{"compound": "AsF4", "space_group": "P1", "system": "at 6 GPa", "method": "rVV10", "maximum distance from As to its first-shell neighbors [angstrom]": 2.087, "ΔV/V_0 [%]": -18.73}